compound & space group & system & functional & remark & E$_{f}$ [eV] \\
\hline
CuBiMo2O8 & P1 & neutral Bi interstitial, 36-atom cell, from the pure elements & r²SCAN & - & 2.0 \\
Ga$_{5}$AlN$_{3}$P$_{3}$ & Cm & neutral $\mathrm{V_{Ga}}$ (next to 3 N and 1 P), 36-atom cell, from the pure elements & GGA-PBEsol & - & 4.1 \\
TlSbTeO6 & P312 & neutral O vacancy, 27-atom cell, from the pure elements & r²SCAN & doubtful & 2.8 \\
Hf$_{2}$Zn$_{3}$In & Fmmm & neutral $\mathrm{V_{Hf}}$ (next to 2 Hf, 2 In and 10 Zn), 36-atom cell, from the pure elements & PET-OMAD-S (machine-learned potential) & - & 1.9 \\
GaAl$_{6}$As$_{6}$Sb & R3m & neutral $\mathrm{H_{i}}$, 42-atom cell, from the pure elements & PET-OMat-S (machine-learned potential) & - & 1.2 \\
Cd$_{3}$HgS$_{4}$ & P1 & neutral $\mathrm{V_{Cd}}$ (site 4 of 6), 32-atom cell, from the pure elements & r²SCAN & - & 4.5 \\
Ca$_{3}$Ir$_{4}$Ge$_{4}$ & I$\bar{4}$3m & neutral $\mathrm{V_{Ca}}$, 33-atom cell, from the pure elements & PET-OMat-S (machine-learned potential) & - & 2.4 \\
K$_{2}$CuP & Cmcm & neutral $\mathrm{Cu_{i}}$, 32-atom cell, from the pure elements & r²SCAN+D3(BJ) & - & 2.8 \\